Within ωB97M-V//ωB97X-D3(BJ), loss of neutral OAc on electron ionization of gas-phase Mg(OAc) to leave Mg⁺ and 2 free electrons (remark: not checked against measurements) is found to have a thermochemical threshold at 0 K of 11.15 eV. Cl⁻ production by DEA to gas-phase ZnCl2(PH3) with ZnCl(PH3) as the neutral fragment was studied in ωB97M-V//ωB97X-D3(BJ) (remark: not checked against measurements), where its thermochemical threshold at 0 K equals 0.96 eV. the gas-phase dissociative ionization e⁻ + Ni(CO)3(py) → Ni(CO)2(py) + CO⁺ + 2 e⁻ (py: pyridine) was studied in PBE0-D3(BJ)//ωB97X-D3(BJ) (remark: not checked against measurements), where its thermochemical threshold at 0 K equals 15.08 eV. gas-phase ion-pair production with cation rearrangement (e⁻ + MoH2F2 → MoH2F⁺ + F⁻ + e⁻) was studied in CCSD(T)//ωB97X-D3(BJ) (remark: not checked against measurements; a ground state's spin is unsure), where its thermochemical threshold at 0 K equals 10.18 eV. Within B2GP-PLYP-D3(BJ)//ωB97X-D3(BJ), the gas-phase dissociative ionization e⁻ + MoCl5(NHMe) → MoCl5 + NHMe⁺ (rearranged) + 2 e⁻ (remark: not checked against measurements) is found to have a thermochemical threshold at 0 K of 7.86 eV. Within CCSD(T)//ωB97X-D3(BJ), the gas-phase dissociative ionization e⁻ + CH2tBu → tBu⁺ + CH2 + 2 e⁻ (parent molecule: neopentyl radical) (remark: not checked against measurements) is found to have a thermochemical threshold at 0 K of 10.86 eV. Within CCSD(T)//ωB97X-D3(BJ), the gas-phase dissociative electron attachment e⁻ + SiH3(NEtMe) → SiH2(NEtMe)⁻ + H (remark: not checked against measurements) is found to have a thermochemical threshold at 0 K of 2.65 eV. electron-impact cracking of Ge(O)H gas to GeO⁺ + H + 2e⁻ was studied in CCSD(T)//ωB97X-D3(BJ) (remark: not checked against measurements), where its thermochemical threshold at 0 K equals 11.63 eV. the gas-phase ion-pair formation e⁻ + HfCp2(OH) → HfCp2⁺ + OH⁻ + e⁻ was studied in ωB97M-V//ωB97X-D3(BJ) (remark: not checked against measurements), where its thermochemical threshold at 0 K equals 9.09 eV. Within r²SCAN-D4//ωB97X-D3(BJ), the dissociative (e,2e) reaction of gas-phase C2H5 leading to neutral C2H4 and the H⁺ ion (parent molecule: ethyl radical) (remark: not checked against measurements) is found to have a thermochemical threshold at 0 K of 15.37 eV. Within ωB97M-V//ωB97X-D3(BJ), the gas-phase dissociative ionization e⁻ + BMeI → BI + CH3⁺ + 2 e⁻ (remark: not checked against measurements) is found to have a thermochemical threshold at 0 K of 12.71 eV. Within B2GP-PLYP-D3(BJ)//ωB97X-D3(BJ), the gas-phase dissociative ionization e⁻ + nPrCOOH → CH3CH2CH2CO2⁺ (as loosely held pieces) + H + 2 e⁻ (parent molecule: butyric acid) (remark: this method's mean absolute error is over its lab check's limit) is found to have a thermochemical threshold at 0 K of 10.73 eV. Within PBE0-D3(BJ)//ωB97X-D3(BJ), Cl⁻ production by DEA to gas-phase CoFCl with CoF as the neutral fragment (remark: not checked against measurements; a ground state's spin is unsure) is found to have a thermochemical threshold at 0 K of 0.85 eV. Within r²SCAN-D4//ωB97X-D3(BJ), the gas-phase dissociative electron attachment e⁻ + AuMe3 → AuMe2⁻ + CH3 (remark: not checked against measurements) is found to have a thermochemical threshold at 0 K of -0.87 eV. Within B2GP-PLYP-D3(BJ)//ωB97X-D3(BJ), the dissociative (e,2e) reaction of gas-phase AlFCl2 leading to neutral AlFCl and the Cl⁺ ion (remark: not checked against measurements) is found to have a thermochemical threshold at 0 K of 17.79 eV. dissociative electron capture by gaseous TeBr4 to give TeBr3⁻ and atomic bromine was studied in CCSD(T)//ωB97X-D3(BJ) (remark: not checked against measurements), where its thermochemical threshold at 0 K equals -2.04 eV.